First-principles data

TaCl5 on the dehydroxylated, siloxane-bridged α-quartz SiO2(0001) surface, coverage 0.70 per nm², intact | RPBE-D3//r2SCAN+rVV10 (remark: not checked against measurements) | adsorption energy (negative if bound) -0.44 eV